| Formula | Symmetry | Method | Poisson's ratio (Hill average) | Longitudinal speed of sound in a polycrystal [km/s] | Transverse speed of sound in a polycrystal [km/s] | Elastic Debye temperature [K] | lab value |
|---|---|---|---|---|---|---|---|
| arsenolite (As2O3) | Fd-3m | r²SCAN+D3(BJ) | 0.183 | 2.713 | 1.691 | 219.1 | As2O3 (amorphous): Poisson's ratio 0.32; As2O3 (phase not stated): Debye temperature 140 K (calorimetric, Debye fit near T = 0.3 theta) |
| rock-salt rubidium chloride | Fm-3m, cubic | GGA-PBEsol | 0.286 | 3.135 | 1.716 | 174.3 | Poisson's ratio 0.29 (cubic, polycrystal, 293 K), longitudinal speed of sound 3.08 km/s (298 K), transverse speed of sound 1.643 km/s (rock salt, 295 K, Hill average from single-crystal stiffnesses, ultrasonic pulse), Debye temperature 168.8 K (NaCl structure, from elastic constants, near 0 K) |